Computed values

r²SCAN run on fcc Ir symmetric tilt Σ5 (310)/[001] GB with Cl solute, solute concentration at the boundary of 1 atom/0.94 nm² (remark: not checked against measurements) finished: energy change on moving the solute from a substitutional site in bulk Ir to the free-surface site where cleavage leaves it = -6.34 eV